Calculated properties

With r2SCAN+rVV10//rev-vdW-DF2, we obtain for CHC(ads) on θ-phase CuAl2(001), Al termination (cell cross-section 1.46 nm^2) (remark: not checked against measurements; the surface itself rearranges; lies above a mixture of thinner and denser layers in rev-vdW-DF2; may be far too high, as forms that rebuild the surface were set aside; the thin slab's top layer has slid) an E_f per adsorbate at 6.8 nm⁻² (average, referenced to CH4(g) and H2(g)) of 3.73 eV.
Calculations on the Si_Ti substitutional defect in the TiN(001)/m-HfO2(010)/TiN(001) heterostructure with 3.7 O/nm² in excess (outermost electrode layer at interface 1, site coordinated by 5 N + 1 O, 9.4×10¹³ cm⁻²) with DFT-HSE06 (remark: one site in one model; only its sign was checked against measurements) yield a change in electron barrier height, ΔΦ_B,n (positive = higher EWF) of -0.07 eV.